Calculations on orthorhombic TaWMo2S8 [Pmm2] with DFT-PBE yield an electronic density of states near the Fermi level (within about 0.4 eV) of 0.227 states/eV per atom.
With DFT-PBEsol, we obtain for an alpha-cesium bifluoride(100) slab [I4/mcm] (9.2 Å thick film) an electron affinity of 1.09 eV.
Calculations on monoclinic Cd9Zn2HgS12 [Cm] with DFT (LDA) (remark: doubtful: it includes the strain energy of another functional's geometry) yield a ΔE_mix vs. Cm Cd3ZnS4 and Cm Cd3HgS4 of -3.873 meV atom⁻¹.
With WC, we obtain for a monoclinic ordered Zr0.5Ti0.5O2(001) slab [P2/c] (7.6 Å thick film) an ionisation energy of 5.88 eV.
Calculations on a tetragonal TiZrCN(110) slab [P4/mmm] (9.0 Å thick film) with DFT (LDA) (remark: doubtful: it includes the strain energy of another functional's geometry) yield a surface energy σ of 1.62 J/m².
With PBE+D3(BJ), we obtain for neutral V_{Ti} in monoclinic TiS3 (titanium trisulfide) [P21/m] ((001)-oriented, in-plane biaxial strain of -1%, supercell size 32 atoms) a calculated electronic gap between occupied and empty levels of 0.000 eV.
Calculations on neutral Ge_{Si} in monoclinic ordered Si0.5Ge0.5 [C2/c] (calculated in a cell of 32 atoms) with DFT (r2SCAN) yield an average outward breathing displacement of the defect's nearest neighbours of 0.042 Å and a maximum host-atom displacement of 0.047 Å.
With DFT-PBEsol, we obtain for Zr_{Ti} (site 1 of 2) in rhombohedral ordered Ba0.5Sr0.5TiO3 [R3m] (1/6 substitution) a cell parameter a of 5.627 Å, a unit-cell parameter c of 13.80 Å, a mean distance between the dopant and its 6 nearest neighbours of 2.073 Å and a ΔV_atom/V_atom of 2.235 %.